KMoCl6 (space group #148) / PBEsol+DMFT / calculated band gap: 0.00 eV
BaPdInAl2 (space group #107) / SevenNet-l3i5 (machine-learned potential) / elastic constant C44: 20.20 GPa / Poisson's ratio (Hill average): 0.365 / longitudinal speed of sound in a polycrystal: 3.687 km/s / transverse speed of sound in a polycrystal: 1.699 km/s / elastic Debye temperature: 196.4 K